Computed values

Ruddlesden-Popper CdCs2Cl4, gap: HSE06 by the Bethe-Salpeter equation (on r2SCAN's bands, from HSE06's gap) -> E_opt (lowest bright exciton, band gap from HSE06) 4.13 eV